## beta-Ga2O3, N–Li defect pair (NO–LiGa), charge +3, on the O site with 3 Ga at 1.84 to 1.94 Å and the Ga site with 4 O at 1.84 to 1.87 Å, atom: Li with 4 O at 1.73 to 1.96 Å, 2 Ga at 2.35 to 2.57 Å and 1 N at 2.36 Å, part of the defect
r²SCAN ΔSCF results
remark: such values missed their lab check, which had only other elements
Li 1s BE shift referenced to the lithium-on-gallium defect with charge -2: 2.49 eV
initial-state Li 1s binding-energy shift with respect to the Li_Ga defect with charge -2: 2.85 eV
Li 1s XPS shift due to final-state effects (referenced to lithium substituting for gallium in the -2 charge state): -0.36 eV